{"formula": "W(110) with 25% of its top-layer atoms replaced by Sn", "xc": "RPBE", "remark": "the added element's arrangement is assumed", "E_vac − E_F [eV]": 4.25}
{"formula": "gaseous PH2(NHtBu)", "case": "name: (tert-butylamino)phosphine", "xc": "ωB97M-V without VV10//ωB97X-D3(BJ)", "μ [D]": 1.63}
{"formula": "chromium–antimony neutral-atom pair in isolation", "case": "lowest electronic state found, relative to the separated-atom limit", "xc": "scalar-relativistic r²SCAN", "remark": "not checked against measurements", "two-body interaction energy at 0.3 Å separation [eV]": 7861.0, "two-body interaction energy at 0.35 Å separation [eV]": 5303.3, "two-body interaction energy at 0.4 Å separation [eV]": 3717.7, "two-body interaction energy at 0.45 Å separation [eV]": 2694.4, "two-body interaction energy at 0.5 Å separation [eV]": 1983.7, "two-body interaction energy at 0.6 Å separation [eV]": 1074.2}
{"formula": "aqueous conversion of [Sn(C5H7O2)(H2O)2]⁺ (distorted seesaw, singlet, ligand bound by 2 carbonyl O) to [Sn(C5H7O2)(H2O)]⁺ (trigonal pyramidal, singlet, ligand bound by 2 carbonyl O)", "case": "balanced by liquid water; ligand, in any protonation state: acetylacetonate", "xc": "PBE0-D3(BJ)/SMD//B3LYP-D4 with no outer waters", "remark": "not checked against measurements", "standard Gibbs free energy change at 25 °C [kJ mol⁻¹]": 3.3}
{"formula": "Cu(hfac)2 adsorbed on Al-terminated θ-CuAl2(001) precovered with 2.7 C2H5 per nm²", "case": "1.83 nm² cell, hfac: hexafluoroacetylacetonate", "xc": "optB88-vdW//rev-vdW-DF2", "remark": "the same calculation in rev-vdW-DF2 missed its lab check on clean surfaces; the surface itself rearranges; it may split as it lands", "energy of adsorption (negative = exothermic) [eV]": -6.35}
{"formula": "gaseous GeCp(OH)", "case": "name: (cyclopentadienyl)(hydroxo)germanium", "xc": "binary-encounter-Bethe (BEB) theory on Hartree-Fock orbitals with an ωB97M-V threshold", "remark": "not checked against measurements", "Maxwell-averaged electron ionisation rate coefficient ⟨σv⟩ at T_e = 2 eV [m³/s]": 7.6e-16, "Maxwell-averaged electron ionisation rate coefficient ⟨σv⟩ at T_e = 3 eV [m³/s]": 4.9e-15, "Maxwell-averaged electron ionisation rate coefficient ⟨σv⟩ at T_e = 5 eV [m³/s]": 2.6e-14, "Maxwell-averaged electron ionisation rate coefficient ⟨σv⟩ at T_e = 10 eV [m³/s]": 1.2e-13}
{"formula": "amorphous InGaZnO4 quenched at 3 K/ps", "case": "O atom (bonded to 1 In, 1 Ga and 1 Zn; 1.47 Å from the defect) at interstitial H (charge -1; as a hydroxyl; nearest metals In at 2.3 Å, Ga at 2.5 Å, In at 2.5 Å, Ga at 2.8 Å and Zn at 3.0 Å)", "xc": "r2SCAN", "remark": "not checked against measurements; a learned potential made the glass; metals trap two of the electrons, and in HSE06 such forms are almost never as stable as charge +1; without the cell's charged background, about 0.2 eV higher per unit of positive charge; with the core hole its sign may differ", "initial-state O 1s core-level binding energy shift relative to the O average in the defect-free film [eV]": 0.31, "O 1s binding energy shift without final-state effects, relative to the same atom in the absence of the defect [eV]": 0.27}
{"formula": "amorphous Al2O3 with 7.2 OH per 100 Å² of surface", "case": "reaction O-H* + Mo(NtBu)2(NMe2)2 → O-Mo(NtBu)2(NMe2)* + HNMe2 (Mo(NtBu)2(NMe2)2 = bis(tert-butylimido)bis(dimethylamido)molybdenum) at a full inhibitor layer of acetylacetone (enol) (bound by Hacac + OH* → C5H7O2* + H2O; 3.6 per nm²), less one molecule per cell,, 1.11 nm² surface unit cell, gas-phase pressure of 10 Pa", "xc": "transition-state theory on optB88-vdW//r²SCAN+rVV10", "remark": "not checked against measurements; a lower path may exist; one patch of a glass that a learned potential made; the slab has a lower form; with estimated vibrations", "log10 of the reverse rate constant in s⁻¹ at 250 °C": 8.8, "lg of the reactive collision probability at the surface at 250 °C": -17.2}
{"formula": "atomic N adsorbed on α-cristobalite SiO2(101) with 2.4 OSiMe3 and 2.4 OH per nm²", "case": "coverage 0.61 per nm²", "xc": "HSE06-D3//r²SCAN+rVV10", "remark": "not checked against measurements; one of several forms of this termination; at best metastable, as a reacted form is lower in r2SCAN+rVV10", "adsorption energy, defined as E(adsorbate/surface) − E(surface) − E(free adsorbate) [eV]": -0.10, "adsorption energy using one-half the total energy of free N2 as the zero [eV]": 4.80}
{"formula": "Cs5Hg19", "sg": "I4/m", "case": "after r2SCAN structural relaxation", "xc": "HSE06", "average Fermi velocity [×10⁵ m/s]": 4.95}
{"formula": "H atom transfer from adsorbed AlH(CH3)2I to the Al-terminated Al3Ti(110) surface, leaving Al(CH3)2I*", "xc": "optB88-vdW//rev-vdW-DF2", "remark": "the same calculation in rev-vdW-DF2 missed its lab check; a bond is so stretched that an adsorbate may be little more than its pieces", "E_a from the adsorbed reactant [eV]": 0.20}
{"formula": "tantalum disilicide", "sg": "P6222", "case": "off-center H on Si's site", "xc": "PBEsol + defect scattering theory", "remark": "not checked against measurements; another form has nearly the same energy", "orientationally averaged specific residual resistivity (dilute limit) [μΩ cm per at.%]": 34.6}
{"formula": "Ru(0001) (clean surface)", "case": "Cl atom (bonded to Nb) of intact adsorbed NbCl5, surface coverage 0.99 nm⁻²", "xc": "r²SCAN ΔSCF on r²SCAN+rVV10 geometries", "remark": "its lab check passed, but had no case like this; a charge-transfer final state, so the main line may lie higher", "Cl 2p3/2 core-level binding energy relative to E_F (calibrated against one experimental peak) [eV]": 197.42}
{"formula": "BBr2⁺ + Cl + 2e⁻ channel in electron ionization of gaseous BClBr2", "xc": "CCSD(T)//ωB97X-D3(BJ)", "remark": "not checked against measurements", "thermodynamic threshold (T = 0 K) [eV]": 12.11}
{"formula": "gas-phase O-loss channel [IrOCl3]⁺ → [IrCl3]⁺ + O", "xc": "ωB97M-V//ωB97X-D3(BJ)", "remark": "not checked against measurements; a ground state's spin is unsure", "reaction energy for dissociation at 0 K [eV]": 3.12}
{"formula": "the gas-phase oxidative addition RhCl(CO) + CH3CH2I → Rh(C2H5)ClI(CO)", "xc": "CCSD(T)//ωB97X-D3(BJ)", "remark": "the same calculation in ωB97M-V missed its lab check on activation energies; backside and radical paths weren't searched; its basis overbinds saddles with such heavy atoms, so the barrier is probably too low", "Δ‡H at 298 K (triplet PES, referenced to separated reactants) [kJ mol⁻¹]": 18.7}
{"formula": "palladium", "sg": "Fm-3m", "case": "solute Cd on the (111) surface, substitutional Cd in the Pd edge row of a close-packed step (type B, triangular microfacet), Cd–Cd spacing 8.2 Å along the step, unreconstructed vicinal (332) with 12.7 Å terraces", "xc": "PBEsol", "remark": "converged only to about 0.04 eV", "work function minus that of the bare surface [eV]": -0.10}
{"formula": "gallium nitride", "case": "Ti_{i}, charge +2, spin 1, about C3v symmetry, nucleus: Ti with 6 N at 2.12 to 2.34 Å and 6 Ga at 2.34 to 2.65 Å, part of the defect and with the most spin", "xc": "DD-PBE0 on HSE06 geometries", "integrated spin magnetization in the atom's Voronoi volume [electrons]": 1.421}
{"formula": "a-HfO2 functionalized with OH at 6.7 groups/nm²", "case": "surface Hf atom (bonded to 6 O, and to O of the adsorbate; 3.2 Å below the adsorbate-free surface's top heavy atom) beside reacted HCOOH (split into CHO2 (on Hf) and H (on O)), surface coverage 0.84 nm⁻²", "xc": "r²SCAN ΔSCF on r²SCAN+rVV10 geometries", "remark": "its lab check passed, but had no case like this; one small patch, and a learned potential made the glass; other products may be lower; less sure for a transition metal in a compound", "Hf 4f7/2 binding energy shift relative to the substrate peak [eV]": 0.20, "initial-state contribution to the Hf 4f7/2 core-level shift relative to the substrate peak [eV]": 0.11, "Hf 4f7/2 XPS shift due to final-state effects, measured from the substrate's own peak [eV]": 0.09}
{"formula": "Si27C18O45H54 supercell representing low-k OSG (SiCOH) with 2 terminal methyls per 3 Si", "case": "reaction Si-O + HCl → Si-Cl + H-O of one molecule with one Si-O bond, via the lowest-energy TS located among the bonds studied", "xc": "PBE0-D3(BJ) on r²SCAN+rVV10 geometries", "remark": "barely checked against measurements; the glass is a bond-switching model; probably about 0.2 eV too low, to judge by coupled cluster on molecules", "energy barrier relative to the most stable pre-reaction complex at the bond [eV]": 0.97}
{"formula": "bare Co(0001) slab", "case": "reaction Ru(tmm)(CO)3 → C7H5O3Ru* + H* (by C-H scission; Ru(tmm)(CO)3 = tricarbonyl(trimethylenemethane)ruthenium) at a full inhibitor layer of acetylacetone (enol) (bound by Hacac → C5H7O2* + ½ H2; 2.7 per nm²), less one molecule per cell,, 1.47 nm² surface unit cell, gas-phase pressure of 10 Pa", "xc": "transition-state theory on r²SCAN+rVV10", "remark": "not checked against measurements; an unconfirmed saddle; the inhibitors move aside, over an unknown barrier; with estimated vibrations", "Arrhenius activation energy for reaction from the adsorbed state (250 °C) [eV]": 0.64, "base-10 logarithm of the Arrhenius A factor for reaction from the adsorbed precursor state in s⁻¹ at 250 °C": 12.8, "log10 of the rate constant from the adsorbed state in s⁻¹ at 250 °C": 6.7, "lg of the reactive collision probability at the surface at 250 °C": 0.0}
{"formula": "amorphous ZrF4", "case": "reaction Zr* + 4 F* + Hhfac(g) → Zr vacancy + ZrF3(hfac)(g) + HF(g) at a top Zr atom (originally bonded to 6 F), 1.39 nm² cell", "xc": "rev-vdW-DF2//r²SCAN+rVV10", "remark": "r2SCAN+rVV10 missed its lab check on which materials etch; one site of one small amorphous model", "energy change of the overall reaction per etched atom [eV]": 2.41}
{"formula": "wurtzite AlN alloyed with Mg and Si at 16.7% and 16.7% of the cation sites, respectively", "case": "(0001)-oriented film at -2% biaxial strain, single Al32Mg8Si8N48 special quasirandom structure", "xc": "r2SCAN", "remark": "the same calculation in r2SCAN+rVV10 missed its lab check", "square of the thickness-mode electromechanical coupling factor k_t [%]": 3.3}
{"formula": "H2O2 adsorbed on bare monoclinic ZrO2(-111)", "case": "coverage 0.75 per nm², intact", "xc": "HSE06-D3//r²SCAN+rVV10", "remark": "at best metastable, as a reacted form is lower in r2SCAN+rVV10", "adsorption energy, defined as E(adsorbate/surface) − E(surface) − E(free adsorbate) [eV]": -1.41}
{"formula": "bare NiSi(010), in the setting Pnma, whose b is the shortest axis", "case": "intact adsorbed GeH4, coverage 0.89 per nm²", "xc": "r²SCAN on r²SCAN+rVV10 geometries", "remark": "the thin slab distorts; the surface is metastable, as it has a lower form; partly dissociated, with a bond stretched by over 18%; at best metastable, as a reacted form is lower", "electron work function (EWF) with adsorbate [eV]": 4.51}
{"formula": "4H-silicon carbide", "sg": "P63mc", "case": "V_{Si}-Cl_{C}, 4H polytype, charge 0, spin 1/2, on the hexagonal site of C and the quasi-cubic site of Si, about C1 symmetry, nucleus: Si with 4 C at 1.84 to 1.90 Å, 1.84 Å from the atom with the most spin, the higher in isotropic coupling's size of 2 such", "xc": "r²SCAN on HSE06 geometries", "remark": "the isotropic part lacks core polarization", "Fermi-contact hyperfine coupling a for silicon-29 [MHz]": 27.7, "silicon-29 dipolar hyperfine coupling constant (A∥ − A_iso)/2 [MHz]": 0.40}
{"formula": "surface reaction Ti(HCl)(NH)Cl2_ads → Ti(NH)Cl2_ads + HCl_ads at the N/Ti-terminated (100) surface of TiN", "xc": "RPBE//rev-vdW-DF2", "remark": "freeing the products takes more than this barrier; a reactant or product has no intact minimum; the top lies below the separated reactants or products", "E_a from the adsorbed reactant [eV]": -0.07}
{"formula": "clean (001) surface of monoclinic WO3", "case": "ordered monolayer of the thiol C12H23F3S (R-SH → RS* + H*, R = 12,12,12-trifluorododecyl, H* on a surface anion), 2-molecule cell, 3.69 molecules/nm²", "xc": "BEEF-vdW on rev-vdW-DF2 geometries", "remark": "not checked against measurements; protons moved, so the layer isn't quite the equation's product", "ΔE_rxn per molecule (vs uncoated surface + gas, negative if favourable) [eV]": -1.41}
{"formula": "Si dangling bond (backed by three N) with added O near the interface of SiO2 on Si3N4", "case": "depth in a-Si3N4 = 2.0 Å, relative to interface 1", "xc": "HSE06", "remark": "one site in one model; the site was built around H, so may be tight; a lower structure may be missing; the defect moves or rebonds away from this site; not checked against measurements", "energy gain on capture of a free O atom (positive if bound) without change of the charge state 0 [eV]": 5.50, "energy gain on capture of a free O atom (positive if bound) without change of the charge state -1 [eV]": 7.23, "energy required to remove the O atom to a free atom, with the Fermi level at the VBM of amorphous Si3N4 [eV]": 4.39, "dissociation energy for release of a free O atom, E_F at midgap of a-Si3N4 [eV]": 6.67, "oxygen binding energy (positive when bound, relative to the free atom) for E_F at the bottom of the conduction band of amorphous Si3N4 [eV]": 7.23}
{"formula": "gas-phase ligand exchange Rh(acac)3 + BH3 → RhH(acac)2 + BH2OC(CH3)(CHC(CH3)(O))", "case": "acac: acetylacetonate", "xc": "r²SCAN-D4//ωB97X-D3(BJ)", "remark": "not checked against measurements", "enthalpy change from reactants to products at 298 K [kJ mol⁻¹]": -97.7}
{"formula": "S diffusing outward at the Ir(111) surface", "case": "θ_S = 1.7 nm⁻², IS: lowest subsurface minimum at depth ≤ 2.15 Å, FS: lowest on-surface minimum", "xc": "BEEF-vdW + harmonic transition-state theory on rescaled rev-vdW-DF2 geometries and vibrations", "remark": "not checked against measurements; metastable, as a structure with a displaced host atom lies lower", "decimal logarithm of the rate constant k in reciprocal seconds at 200 °C": 12.8, "decimal logarithm of the rate constant k in reciprocal seconds at 300 °C": 12.9, "decimal logarithm of the rate constant k in reciprocal seconds at 400 °C": 12.9}
{"formula": "alpha-gallium oxide", "sg": "R-3c", "case": "Al_{Ga}, neutral, defect concentration 1 × 10²⁰ cm⁻³", "xc": "r²SCAN + T-matrix and Boltzmann transport", "remark": "this method missed its lab check", "300 K lattice thermal conductivity k_⊥c [W m-1 K-1]": 15.6, "κ_ph(300 K) along c [W m-1 K-1]": 16.5}